[DFT-LDA] Ga2GeO5 (space group No. 63) (remark: doubtful: it includes the strain energy of another functional's geometry): heat of formation = -2.06 eV/atom